Ga2 Ge1 Ni2 (space group #164) / SevenNet-0 (machine-learned potential) / shear modulus (VRH average): 29.83 GPa / Hill Young's modulus E_H: 82.99 GPa / stiffness matrix element C11: 164.3 GPa / stiffness matrix element C12: 109.6 GPa / stiffness matrix element C13: 101.5 GPa / stiffness matrix element C33: 189.9 GPa
Al2 Bi5 In4 P1 (space group #156) / DFT-PBEsol / shear modulus (VRH average): 16.82 GPa / Hill Young's modulus E_H: 44.33 GPa / stiffness matrix element C11: 62.79 GPa / stiffness matrix element C12: 30.91 GPa / stiffness matrix element C13: 24.21 GPa / stiffness matrix element C33: 81.10 GPa
As4 Mg2 Pb1 Sn3 (space group #6) / MACE-MPA-0 (machine-learned potential) / shear modulus (VRH average): 18.07 GPa / Hill Young's modulus E_H: 46.86 GPa / highest zone-center phonon frequency of the computed cell: 179.3 cm^-1 / enthalpy of mixing ΔH_mix from the R-3m end members MgSn2As2 and MgPb2As2: 3.333 meV per atom / Hill-averaged Poisson ratio: 0.297 / polycrystalline longitudinal sound velocity: 3.232 km/s
Co1 Cu1 Pt8 (space group #65) / EAM (force field) / shear modulus (VRH average): 67.67 GPa / Hill Young's modulus E_H: 186.6 GPa / highest zone-center phonon frequency of the computed cell: 226.2 cm^-1 / enthalpy of mixing ΔH_mix from the I4/mmm end members CoPt4 and CuPt4: 0.185 meV per atom / Hill-averaged Poisson ratio: 0.379 / polycrystalline longitudinal sound velocity: 4.191 km/s
Sc3Pd2Ga (space group P4/mmm) / PET-OMat-S (machine-learned potential) / shear modulus (VRH average): 37.00 GPa / Hill Young's modulus E_H: 98.61 GPa / stiffness matrix element C11: 140.3 GPa / stiffness matrix element C12: 80.66 GPa / stiffness matrix element C13: 83.65 GPa / stiffness matrix element C33: 112.7 GPa
Br5 Cl1 Cs2 Li4 (space group #121) / DFT-PBEsol / shear modulus (VRH average): 8.72 GPa / Hill Young's modulus E_H: 22.77 GPa / highest zone-center phonon frequency of the computed cell: 377.1 cm^-1 / enthalpy of mixing ΔH_mix from the P-4m2 end members CsLi2Br3 and CsLi2Cl3: -4.270 meV per atom / Hill-averaged Poisson ratio: 0.306 / polycrystalline longitudinal sound velocity: 2.949 km/s
Au7 Cu1 (space group #69) / EAM (force field) / shear modulus (VRH average): 31.73 GPa / Hill Young's modulus E_H: 89.45 GPa / Hill-averaged Poisson ratio: 0.410 / polycrystalline longitudinal sound velocity: 3.369 km/s / v_t (polycrystal): 1.317 km/s / Debye temperature Θ_D from the average sound velocity: 175.1 K
H6 K1 Rh1 Sr1 (space group #216) / DFT-PBEsol / shear modulus (VRH average): 20.11 GPa / Hill Young's modulus E_H: 50.78 GPa / stiffness matrix element C11: 64.56 GPa / stiffness matrix element C12: 21.14 GPa / stiffness matrix element C44: 19.11 GPa
Pd1 Si1 Zr1 (space group #216) / PET-OMAD-S (machine-learned potential) / shear modulus (VRH average): 53.28 GPa / Hill Young's modulus E_H: 141.7 GPa / stiffness matrix element C11: 193.9 GPa / stiffness matrix element C12: 111.2 GPa / stiffness matrix element C44: 63.09 GPa / Hill-averaged Poisson ratio: 0.330
Ag1 Bi1 O3 (space group #12) / DFT-PBEsol / shear modulus (VRH average): 17.40 GPa / Hill Young's modulus E_H: 48.73 GPa / Hill-averaged Poisson ratio: 0.400 / polycrystalline longitudinal sound velocity: 3.607 km/s / v_t (polycrystal): 1.472 km/s / Debye temperature Θ_D from the average sound velocity: 200.8 K
In6 Zr1 (space group #225) / MACE-MPA-0 (machine-learned potential) / shear modulus (VRH average): 27.25 GPa / Hill Young's modulus E_H: 70.68 GPa / stiffness matrix element C11: 87.12 GPa / stiffness matrix element C12: 43.41 GPa / stiffness matrix element C44: 31.58 GPa / Hill-averaged Poisson ratio: 0.297
Cd2 Hg1 S1 Te2 (space group #8) / DFT-PBEsol / shear modulus (VRH average): 14.85 GPa / Hill Young's modulus E_H: 40.28 GPa / Hill-averaged Poisson ratio: 0.356 / polycrystalline longitudinal sound velocity: 3.231 km/s / v_t (polycrystal): 1.526 km/s / Debye temperature Θ_D from the average sound velocity: 162.9 K
SrMgCu2 (space group R-3m) / MACE-MPA-0 (machine-learned potential) / shear modulus (VRH average): 17.45 GPa / Hill Young's modulus E_H: 44.80 GPa / stiffness matrix element C11: 71.97 GPa / stiffness matrix element C12: 37.40 GPa / stiffness matrix element C13: 13.75 GPa / stiffness matrix element C33: 50.38 GPa
Cu3 Ti1 (space group #123) / PET-OMat-S (machine-learned potential) / shear modulus (VRH average): 31.03 GPa / Hill Young's modulus E_H: 85.88 GPa / highest zone-center phonon frequency of the computed cell: 219.3 cm^-1 / Hill-averaged Poisson ratio: 0.384
Ge1 Mg1 O8 P2 (space group #12) / PET-OMAD-S (machine-learned potential) / shear modulus (VRH average): 71.82 GPa / Hill Young's modulus E_H: 171.2 GPa / Hill-averaged Poisson ratio: 0.192 / polycrystalline longitudinal sound velocity: 7.078 km/s / v_t (polycrystal): 4.371 km/s / Debye temperature Θ_D from the average sound velocity: 654.3 K
O4 Rb3 V1 (space group #215) / PET-OMat-S (machine-learned potential) / shear modulus (VRH average): 8.52 GPa / Hill Young's modulus E_H: 23.36 GPa / stiffness matrix element C11: 49.20 GPa / stiffness matrix element C12: 20.76 GPa / stiffness matrix element C44: 5.97 GPa / Hill-averaged Poisson ratio: 0.371
In1 O4 Sc1 Zn1 (space group #74) / DFT-PBEsol / shear modulus (VRH average): 65.01 GPa / Hill Young's modulus E_H: 171.1 GPa / Hill-averaged Poisson ratio: 0.316 / polycrystalline longitudinal sound velocity: 6.559 km/s / v_t (polycrystal): 3.402 km/s
Cu1 In4 Ni2 (space group #139) / DFT-PBEsol / shear modulus (VRH average): 44.36 GPa / Hill Young's modulus E_H: 116.8 GPa / stiffness matrix element C11: 146.1 GPa / stiffness matrix element C12: 86.14 GPa / stiffness matrix element C13: 85.43 GPa / stiffness matrix element C33: 151.2 GPa
Cd3HgSSe3 (space group Amm2) / DFT-PBEsol / shear modulus (VRH average): 15.26 GPa / Hill Young's modulus E_H: 41.83 GPa / Hill-averaged Poisson ratio: 0.370 / polycrystalline longitudinal sound velocity: 3.482 km/s / v_t (polycrystal): 1.580 km/s / Debye temperature Θ_D from the average sound velocity: 175.9 K
Au4 Ga1 In2 La2 Zn1 (space group #21) / MACE-MPA-0 (machine-learned potential) / shear modulus (VRH average): 13.75 GPa / Hill Young's modulus E_H: 38.89 GPa / Hill-averaged Poisson ratio: 0.414 / polycrystalline longitudinal sound velocity: 3.018 km/s / v_t (polycrystal): 1.153 km/s / Debye temperature Θ_D from the average sound velocity: 137.0 K
Ba1 O8 P2 Ti1 (space group #164) / DFT-PBEsol / shear modulus (VRH average): 41.39 GPa / Hill Young's modulus E_H: 105.4 GPa / stiffness matrix element C11: 182.1 GPa / stiffness matrix element C12: 105.0 GPa / stiffness matrix element C13: 32.36 GPa
Ba2 F1 Lu1 O3 (space group #129) / SevenNet-l3i5+D3(BJ) (machine-learned potential) / shear modulus (VRH average): 38.47 GPa / Hill Young's modulus E_H: 99.64 GPa / stiffness matrix element C11: 143.0 GPa / stiffness matrix element C12: 53.17 GPa / stiffness matrix element C13: 52.93 GPa / stiffness matrix element C33: 126.8 GPa
Li2 Pb1 S1 Se2 (space group #36) / DFT-PBEsol / shear modulus (VRH average): 8.90 GPa / Hill Young's modulus E_H: 24.10 GPa / Hill-averaged Poisson ratio: 0.354 / polycrystalline longitudinal sound velocity: 2.939 km/s / v_t (polycrystal): 1.397 km/s
Mg2 S1 Te2 Zn1 (space group #44) / PET-OMat-S (machine-learned potential) / shear modulus (VRH average): 16.30 GPa / Hill Young's modulus E_H: 43.26 GPa / Hill-averaged Poisson ratio: 0.327 / polycrystalline longitudinal sound velocity: 4.061 km/s / v_t (polycrystal): 2.061 km/s / Debye temperature Θ_D from the average sound velocity: 224.0 K
FeCo4Ni (space group P3m1) / EAM (force field) / shear modulus (VRH average): 60.00 GPa / Hill Young's modulus E_H: 161.4 GPa / stiffness matrix element C11: 253.3 GPa / stiffness matrix element C12: 158.0 GPa / stiffness matrix element C13: 103.3 GPa / stiffness matrix element C33: 323.4 GPa
TlHGeF6 (space group P1) / DFT-PBEsol / shear modulus (VRH average): 4.61 GPa / Hill Young's modulus E_H: 12.28 GPa / Hill-averaged Poisson ratio: 0.331 / polycrystalline longitudinal sound velocity: 1.993 km/s / v_t (polycrystal): 1.001 km/s / Debye temperature Θ_D from the average sound velocity: 133.4 K
Al1 Ga1 N3 Sc1 (space group #44) / PET-OMat-S (machine-learned potential) / shear modulus (VRH average): 125.4 GPa / Hill Young's modulus E_H: 314.4 GPa / Hill-averaged Poisson ratio: 0.253 / polycrystalline longitudinal sound velocity: 8.634 km/s / v_t (polycrystal): 4.965 km/s / Debye temperature Θ_D from the average sound velocity: 762.2 K
As2 Ba1 Hf1 (space group #166) / PET-OMat-S (machine-learned potential) / shear modulus (VRH average): 37.52 GPa / Hill Young's modulus E_H: 94.37 GPa / stiffness matrix element C11: 107.5 GPa / stiffness matrix element C12: 32.99 GPa / stiffness matrix element C13: 47.25 GPa / stiffness matrix element C33: 116.9 GPa
BeZnS2 (space group P-4m2) / PET-OMat-S+D3(BJ) (machine-learned potential) / shear modulus (VRH average): 45.86 GPa / Hill Young's modulus E_H: 117.0 GPa / stiffness matrix element C11: 156.1 GPa / stiffness matrix element C12: 34.23 GPa / stiffness matrix element C13: 67.50 GPa / stiffness matrix element C33: 132.4 GPa
In2 Rh1 (space group #140) / DFT-PBEsol / shear modulus (VRH average): 42.25 GPa / Hill Young's modulus E_H: 110.2 GPa / stiffness matrix element C11: 137.7 GPa / stiffness matrix element C12: 97.33 GPa / stiffness matrix element C13: 54.49 GPa / stiffness matrix element C33: 156.2 GPa
Al3 N6 Sc2 Y1 (space group #156) / DFT-PBEsol / shear modulus (VRH average): 143.0 GPa / Hill Young's modulus E_H: 352.1 GPa / stiffness matrix element C11: 419.1 GPa / stiffness matrix element C12: 131.5 GPa / stiffness matrix element C13: 93.64 GPa
hexagonal WSi2 (space group #180) / DFT-PBEsol / shear modulus (VRH average): 158.1 GPa / Hill Young's modulus E_H: 387.4 GPa / stiffness matrix element C11: 454.5 GPa / stiffness matrix element C12: 86.53 GPa / stiffness matrix element C13: 149.6 GPa / stiffness matrix element C33: 440.1 GPa [measured: WSi2 (I4/mmm): shear modulus 204 GPa, Young's modulus 468 GPa]